Calculated properties

compound; symmetry; functional; result
fresnoite (Ba₂TiSi₂O₈); -; PBEsol; largest thin-film transverse piezoelectric coefficient e31,f 2.06 C m⁻²
Li4(BH4)Cl3; Cc; PBEsol; "largest thin-film transverse piezoelectric coefficient e31,f 0.48 C m⁻²; largest ratio of the squared effective piezoelectric coefficient e31,f to the absolute permittivity 3.7 GPa"